## clean NiAl(110) vs. a-SiO2 with 4.1 OH/nm², initial uptake of HfCl4 with no inhibitor, P_prec = 10 Pa
transition-state theory on r²SCAN+rVV10 (no better than guessing on published processes) results
remark: this method missed its lab check on sticking probabilities; first steps on ideal surfaces, not a film's selectivity; one patch of a glass that a learned potential made; the limits are for a further step that takes 1 s or no time; the slab has a lower form; this approach missed its lab check on selectivity; uptake on NiAl(110) may be too high
lower limit of log10 of the uptake rate on NiAl(110) over that on SiO2 at 250 °C: -5.1
lower limit of log10 of the uptake rate on NiAl(110) over that on SiO2 at 350 °C: -6.8
upper limit of the common logarithm of the ratio of the uptake rate on the (110) surface of NiAl to that on SiO2 at 250 °C: 0.0
upper limit of the common logarithm of the ratio of the uptake rate on the (110) surface of NiAl to that on SiO2 at 350 °C: 0.0